Calculated properties

amorphous In-Ga-Zn oxide (In:Ga:Zn = 1:3:6), O atom (neighbours Ga at 1.90 Å (which has 3 O), Ga at 1.90 Å (4 O), Zn at 2.01 Å (4 O); 2.37 Å from the defect) at an O vacancy (charge 0; the missing O was bonded to 1 Ga and 3 Zn; nearest metals Zn at 2.1 Å, Zn at 2.1 Å, Zn at 2.5 Å, Ga at 2.6 Å and Ga at 3.1 Å), 1 eV broadening, energy scale calibrated to ZnO's measured peak | LAK with a full core hole on r2SCAN geometries (remark: such values missed their lab check; a learned potential made the glass) | onset of the O K-edge absorption (where the cross-section reaches 0.25 Mb) 532.28 eV | centroid of the O K-edge absorption (over 528 to 548 eV) 538.42 eV | peak energy of the O K-edge absorption (1st of 3 peaks) 535.2 eV | peak energy of the O K-edge absorption (2nd of 3 peaks) 541.6 eV | peak energy of the O K-edge absorption (3rd of 3 peaks) 544.0 eV
aqueous cleavage of the Si-O bond of Si(OPO(OH)2)(OSiH3)2-OSiH3 (a cluster model of SiO2) by HF2⁻, explicit solvation by 3 further H2O, 1 mol dm⁻³ etchant, by an associative mechanism | ωB97M-V/SMD//B3LYP-D4 (remark: this method missed its lab check) | Gibbs energy of the reactant complex relative to the separated reactants (25 °C) -15.8 kJ/mol | Gibbs energy of the first transition state relative to the separated reactants (Si-F forms and H transfer, 25 °C) 11.3 kJ/mol | Gibbs energy of the first intermediate relative to the separated reactants (adduct, 25 °C) 1.4 kJ/mol | Gibbs energy of the second transition state relative to the separated reactants (2 H transfers, 25 °C) 8.8 kJ/mol | Gibbs energy of the second intermediate relative to the separated reactants (adduct, 25 °C) 5.8 kJ/mol | Gibbs energy of the third transition state relative to the separated reactants (Si-O breaks, 25 °C) 7.7 kJ/mol
Sn-substituted perovskite BaTiO3 (5 Sn on Ti sites per 8 formula units), one quasi-random cell, stress-free, space group Amm2, pseudocubic axes a ≤ b ≤ c, single domain at 0 K and fixed strain | DFT (LDA) (remark: not checked against measurements) | permittivity between fields of ±1 MV/cm (along a) 27.9 | polarization induced by 1 MV/cm (along a) 2.38 μC/cm² | energy density stored at 1 MV/cm (along a) 1.19 J/cm³
adsorbed HCOOH on Ru(0001) with preadsorbed CO at 9.8 per nm², in-plane cell area 1.02 nm² | rev-vdW-DF2 | net Bader charge on the adsorbate 0.08 e | work function change on adsorption -0.48 eV | highest harmonic wavenumber of the adsorbate 3297 cm-1
Co segregant at the Ta-terminated Rh(111)/WC-type TaN(0001) coincidence interface, solute coverage 1 atom per 1.00 nm², 16:13 coincidence cell, 13.9° rotation, TaN strained 1.5% and 1.5% | DFT-PBEsol (remark: the same calculation in r2SCAN missed its lab check; an idealized interface, with no sites tried inside the TaN; the conductor would break within itself first) | Rice-Wang change in the work of separation per solute atom (negative if embrittling) (solute on the Rh fracture surface) -0.09 eV
SnCl4/β-Si3N4(0001) with 6.0 NH2 and 6.0 NH per nm², molecularly adsorbed at 0.67 per nm² | rev-vdW-DF2//r2SCAN+rVV10 (remark: not checked against measurements) | adsorption energy (negative if bound) -1.00 eV
InSb in F-43m, Mg on In's site at the intrinsic stacking fault on (111), charge -1, relative to its site in the bulk on the polar fault's lower-energy side | r2SCAN (VASP) (remark: not checked against measurements; uncertain by about 0.005 eV from the potential step across the fault) | site energy (0.5 Å from the fault's middle towards the cation face, in hexagonal stacking) 0.000 eV | site energy (3.3 Å from the fault's middle towards the anion face, in hexagonal stacking) -0.009 eV | site energy (4.3 Å from the fault's middle towards the cation face, in cubic stacking) 0.004 eV | site energy (7.1 Å from the fault's middle towards the anion face, in cubic stacking) 0.001 eV
SiH* on W(110), in-plane cell area 1.14 nm² | optB88-vdW//rev-vdW-DF2 | mean formation energy per adsorbate (14.1 per nm², against SiH4(g) and H2(g)) -0.89 eV
wurtzite GaN in No. 186, complex formed by a native N interstitial and a native N interstitial (N_{i}–N_{i}), charge +1, spin 1/2, about C1 symmetry, nucleus: Ga with 4 N at 1.91 to 1.95 Å, 2.73 Å from the atom with the most spin | DFT-HSE06 (remark: the isotropic part lacks core polarization) | principal ⁶⁹Ga hyperfine value (smallest in size) 65.8 MHz | principal ⁶⁹Ga hyperfine value (middle in size) 66.1 MHz | principal ⁶⁹Ga hyperfine value (largest in size) 85.8 MHz
SiO2 on Si0.75Ge0.25(001) pseudomorphic to Si, O vacancy (charge 0; 0.2 Å into the Si0.75Ge0.25 from the interface; nearest its centre are Si at 1.4 Å, Si at 1.4 Å and O at 2.5 Å) in a stack | PBEsol on HSE06 geometries (remark: atoms' shifts narrowly missed their lab check; one small model of the interface; the alloy is an ordered stand-in) | initial-state Si 2p binding-energy shift caused by the defect (mean over 2 atoms 1.4 Å from the defect's centre) -0.09 eV | initial-state O 1s binding-energy shift caused by the defect (one atom 2.5 Å from the defect's centre) 0.02 eV | initial-state O 1s binding-energy shift caused by the defect (one atom 2.6 Å from the defect's centre) 0.00 eV | initial-state O 1s binding-energy shift caused by the defect (one atom 3.1 Å from the defect's centre) 0.10 eV | initial-state Si 2p binding-energy shift caused by the defect (mean over 4 atoms 3.2 Å from the defect's centre) 0.09 eV | initial-state O 1s binding-energy shift caused by the defect (mean over 2 atoms 3.7 Å from the defect's centre) 0.03 eV
the first transition state in the aqueous cleavage of the Si-F bond of Si(SiH3)3-F (a cluster model of silicon after a halogen's etch) by NH3, 3 further explicit waters, etchant at 1 mol/L, associative path; at this point: Si-N forms | ωB97M-V/SMD//B3LYP-D4 | Si-F Wiberg bond order (bond to the leaving group) 0.57 | intrinsic atomic orbital charge on the central Si 0.54 e | intrinsic atomic orbital charge on the leaving F -0.60 e
BHCl2_ads on molybdenum (110) | r2SCAN+rVV10//rev-vdW-DF2 (remark: the same calculation in rev-vdW-DF2 missed its lab check) | adsorption energy (negative if bound) -2.64 eV | formation energy (against HCl(g), BH3(g) and H2(g)) -4.41 eV
non-crystalline SiO2 with 4.1 surface OH groups per square nanometer, reaction O-H* + Ru(cymene)(chd) → O-Ru(cymene)(chd·H)* (Ru(cymene)(chd) = (1,3-cyclohexadiene)(p-cymene)ruthenium) at a full inhibitor layer of bis(dimethylamino)dimethylsilane (bound by SiMe2(NMe2)2 + H* → SiC4H12N* + C2H7N; 2.1 per nm²), less one molecule per cell,, surface cell area 1.45 nm², p = 10 Pa | transition-state theory on optB88-vdW//r2SCAN+rVV10 (remark: not checked against measurements; one patch of a glass that a learned potential made; the product can fall back, so it assumes a further step that takes 1 s; the reference layer relaxed to a lower form; the slab has a lower form; with estimated vibrations) | log10 of the net rate per site in s⁻¹, ignoring competing reactions (150 °C) -9.4 | log10 of the net rate per site in s⁻¹, ignoring competing reactions (250 °C) -10.7 | log10 of the net rate per site in s⁻¹, ignoring competing reactions (350 °C) -11.6
diamond cubic Si in Fd-3m, As on Si's site next to interstitial F, charge +1, spin 1/2, about Cs symmetry, nucleus: As with 4 Si at 2.39 to 2.42 Å, part of the defect, 2.4 Å from the atom with the most spin | r2SCAN on HSE06 geometries (remark: this charge is never the stable one; probably depends on the cell's size; the isotropic part lacks core polarization; in a test radical the isotropic part was over 25% off the all-electron value) | isotropic ⁷⁵As hyperfine coupling a 456 MHz | axial ⁷⁵As hyperfine coupling b (A∥ = a + 2b) 8.33 MHz
Ta(CH3)NCl2 adsorbed on the N-terminated (10-11) surface of ε-TaN | rev-vdW-DF2 | shortest bond from adsorbate Ta to surface N 2.01 Å | shortest bond from adsorbate Ta to surface Ta 2.92 Å | shortest bond from adsorbate Cl to surface Ta 2.55 Å | shortest bond from adsorbate N to surface Ta 2.10 Å | Ta-C bond length within the adsorbate 2.19 Å | longest C-H bond length within the adsorbate 1.11 Å
TiN(100) (clean surface), C atom (bonded to 3 H and C) of intact adsorbed BuSH, adsorbed at a surface density of 0.86 × 10¹⁴ per cm² | r2SCAN ΔSCF on r2SCAN+rVV10 geometries (remark: not checked against measurements) | initial-state part of the C 1s shift (relative to C bonded to 3 H and C in gaseous BuSH, after adding the adsorbate-free surface's work function) 0.34 eV
cobalt interstitial in amorphous Al2O3, electron chemical potential at midgap | r2SCAN+rVV10 on r2SCAN geometries (remark: not checked against measurements; a learned potential made the glass) | most stable charge state 2 e
Ir(CH2CHCH2)(CO)3* → Ir(CO)3* + CH2CHCH2* on Al/Ir-terminated IrAl(110) | optB88-vdW//rev-vdW-DF2 (remark: this method puts whole depositions too far uphill) | reaction energy (each species adsorbed separately) -0.42 eV
tetragonal Hf0.5Zr0.5O2 (P42/nmc), Hf16Zr16O64 SQS supercell, one configuration, matched to the polar phase's (101) plane at -1% biaxial strain, own lowest-energy orientation | r2SCAN+rVV10 | effective coordination number of Hf 6.6 | mean bond length of Hf 2.135 Å | effective coordination number of Zr 6.7 | mean bond length of Zr 2.147 Å | effective coordination number of O 3.3 | mean bond length of O 2.141 Å
gaseous CrO2Cl2, name: dichlorodioxochromium | ωB97X-D3(BJ) | Cr-O distance (center to ligand) 1.529 Å | Cr-Cl distance (center to ligand) 2.106 Å | Cl-Cr-Cl angle 111 degrees | Cl-Cr-O angle 109 degrees | O-Cr-O angle 109 degrees
the gas-phase reaction MoOCl4 + B(OH)(OSiH3)2 → MoO(OB(OSiH3)2)Cl3 + HCl, second reactant: a molecular model of boron's hydroxyl; surface modeled: silica | transition-state theory with Eckart tunneling on r2SCAN-D4//ωB97X-D3(BJ) (remark: not checked against measurements) | log10 of the rate constant in cm³ molecule⁻¹ s⁻¹ (100 °C, high-pressure limit) -18.0 | log10 of the rate constant in cm³ molecule⁻¹ s⁻¹ (200 °C, high-pressure limit) -17.5 | log10 of the rate constant in cm³ molecule⁻¹ s⁻¹ (300 °C, high-pressure limit) -17.1 | log10 of the rate constant in cm³ molecule⁻¹ s⁻¹ (400 °C, high-pressure limit) -16.8
gaseous Rh(NH2)(chd), name: amido(1,3-cyclohexadiene)rhodium | ωB97M-V//ωB97X-D3(BJ) | change in the cation's energy on relaxing from the neutral's geometry -0.44 eV
monoclinic ZrO2 in P21/c, Cl on O's site next to a vacancy of O, charge -2, spin 1/2, on the O site with 4 Zr at a mean 2.21 Å and the O site with 3 Zr at a mean 2.09 Å, about C1 symmetry, nucleus: O with 4 Zr at 2.14 to 2.30 Å, 2.3 Å from the atom with the most spin | DFT-HSE06 (remark: the sign means little, as η is near 1) | quadrupole coupling eQVzz/h of ¹⁷O 0.53 MHz | field-gradient asymmetry η 0.95
gas-phase reaction Si(OMe)3(Me-amd) → Si(OMe)3 + Me-amd, Me-amd: N,N'-dimethylacetamidinato | a collision-limit estimate on ωB97M(2)//PBE0-D3(BJ) (remark: not checked against measurements) | log10 of an upper bound on the high-pressure rate constant in s⁻¹ (200 °C) -27.5 | log10 of an upper bound on the high-pressure rate constant in s⁻¹ (300 °C) -19.1 | log10 of an upper bound on the high-pressure rate constant in s⁻¹ (400 °C) -13.2
c-BN, Fe replacing B (FeB), neutral defect with 5 unpaired electrons, concentration 1 × 10²⁰ cm⁻³ | r2SCAN + T-matrix and Boltzmann transport (remark: this method missed its lab check; leaves out scattering by the defect's spin or reorientation) | lattice thermal conductivity at 300 K (with only the defect's mass change) 379 W/(m K) | lattice thermal conductivity at 300 K (with only the defect's force-constant change) 445 W/(m K)
ZrO2:Y (Pca2₁, 12.5% cation-site substitution, 3.12% of O sites vacant for charge balance), unstressed, one Zr28Y4O62 special quasi-random structure, single-domain, long axis labelled 1, positive 3 along the polarization relative to the fluorite parent phase | DFT (LDA) (remark: not checked against measurements; a more distorted form of the stress-free polar phase is lower) | piezoelectric constant d33 -3.4 pm/V | piezoelectric constant d31 8.1 pm/V | piezoelectric constant d32 -5.1 pm/V | piezoelectric constant d15 2.6 pm/V | piezoelectric constant d24 13.8 pm/V | piezoelectric constant d33,f of a clamped film (along c) -2.46 pm/V
amorphous In-Ga-Zn oxide (In:Ga:Zn = 1:2:1), Ga atom (bonded to 4 O at 1.82 to 1.87 Å), defect-free, quenched sample 2 | LAK on r2SCAN geometries (remark: such values missed their lab check; a learned potential made the glass) | quadrupole coupling C_Q of ⁷¹Ga -13.0 MHz
Si–N bond rupture upon H3PO4 attack on the silicon nitride model compound Si(NH2)3-NH2 in aqueous media, explicit solvation by 3 further H2O, 1 mol dm⁻³ etchant, by an associative mechanism | ωB97M-V/C-PCM//B3LYP-D4 (remark: this method missed its lab check; ωB97M-V's Si-N barriers are far below those from measured etch rates) | Gibbs energy barrier at 25 °C (largest rise from the reactants or any minimum reached first) 52.5 kJ/mol | log10 of the Eyring rate per bond in s⁻¹ (25 °C, 1 mol/L of etchant) 3.6
reduced-density amorphous InGaZnO4 (ρ = 5.53 g cm⁻³), In atom (with a share of the trapped electrons; neighbours O at 2.14, 2.21, 2.24 and 2.36 Å; nearest metal Ga at 2.80 Å; 1.82 Å from the defect) at an O vacancy (charge 0; the missing O was bonded to 1 In, 1 Ga and 1 Zn; nearest metals Ga at 1.6 Å, In at 1.8 Å, Zn at 1.9 Å, Zn at 3.1 Å and Zn at 3.1 Å) | DFT-r2SCAN (remark: not checked against measurements; a learned potential made the glass; includes a lasting rearrangement of the glass; with the core hole its sign may differ) | initial-state In 1s binding-energy shift (relative to its element's mean in the defect-free film) 0.20 eV | initial-state In 1s binding-energy shift (relative to the same atom without the defect) 0.04 eV
near-interface oxygen vacancy in a-HfO2/a-InGaZnO4, at a depth of 2.8 Å in amorphous InGaZnO4 from interface 2, with 1 Ga, 2 In and 1 Zn nearest neighbors | DFT-r2SCAN (remark: one site in one model; one charge is only metastable; the glass itself may hold the carrier; the defect moves or rebonds away from this site; not converged with the cell's size; a lower structure may be missing; the same calculation in HSE06 missed its lab check) | transition level above valence band of amorphous InGaZnO4 (+2/0) 2.30 eV
a rearranged form of bare monoclinic HfO2(001), after adsorbing 11.4 HCl per nm², 1.05 nm² cell | r2SCAN+rVV10 (remark: a rebuilt layer, which a real surface needn't reach; from a provisional projection) | mean ICOHP of the intact back bonds to Hf before the modification (lifted surface O bonded to 2 H of the added atoms) -7.65 eV | mean ICOHP of the intact back bonds to Hf after the modification (lifted surface O bonded to 2 H of the added atoms) -3.59 eV
an O vacancy holding two H in amorphous Ga-Zn oxide (Ga:Zn = 2:1), mean over sites | HISS (remark: a learned potential made the glass; not checked against measurements) | lowest single-hop barrier (charge 0, H moves among the metals) 0.92 eV | lowest single-hop barrier (charge 0, from two H on metals to H2) 1.58 eV | lowest single-hop barrier (charge 0, from two H on metals to one H on metal and a hydroxyl) 2.00 eV